VPt5P (P4/mmm) / r2SCAN / magnetic moment 0.30 μ_B/atom
RbCeMgBr$_6$ (P$\bar{3}$1c, trigonal) / r2SCAN+U / magnetic moment 0.11 μ_B/atom
Sr$_2$YMnS$_5$ (Cmc2$_1$, orthorhombic) / r2SCAN / magnetic moment 0.00 μ_B/atom
Sr$_2$FeHfO$_6$ (C2/m, monoclinic) / r2SCAN+U / magnetic moment 0.00 μ_B/atom